Computed values

We ran Boltzmann equation in r2SCAN+U, with Li's mass set to 1 on LiNiSbO4 in Imma (temperature: 300, grain: 20, mass of: Li, mass: 1.0) (remark: without scattering by spins) and found that its r2SCAN+U phonon thermal conductivity in the b direction at 300 K from the Boltzmann transport equation with one element's atomic mass changed is 28.48 W/(m·K), its lattice thermal conductivity along the c axis at 300 K (BTE, r2SCAN+U, one element's mass altered) is 17.05 W/(m·K) and its average lattice thermal conductivity for a grain size of 20 nm at 300 K (BTE, r2SCAN+U, atomic mass of one element changed) is 5.02 W/(m·K).